DFT results

Within MACE-MPA-0 (machine-learned potential), a sheet of CuPbO2 is found to have a lowest optical phonon at the zone centre (negative if imaginary) of 134.3 cm⁻¹.

In3PAs2 (I-4m2) was studied in optB88-vdW, where its lowest optical phonon at the zone centre (negative if imaginary) equals 41.67 cm⁻¹.

Within GGA-PBEsol, anatase TiO2 (I41/amd) (-1.5% biaxial strain in the (001) plane) is found to have a lowest optical phonon at the zone centre (negative if imaginary) of 149.9 cm⁻¹, a mean electronic relative permittivity of 6.647, a long-wavelength refractive index (mean over directions) of 2.578 and a birefringence (extraordinary less ordinary index) of -0.125. As measured, unstrained TiO2 (anatase, I41/amd) has an electronic permittivity of 6.25 (single crystal, from square of refractive index), a refractive index of 2.45 and a size of the birefringence of 0.073 (at 589 nm, uniaxial negative).

Within GGA-PBEsol, ordered Sn0.5Si0.5C (R3m) (+2.4% biaxial strain in the (0001) plane) is found to have a lowest optical phonon at the zone centre (negative if imaginary) of 168.2 cm⁻¹.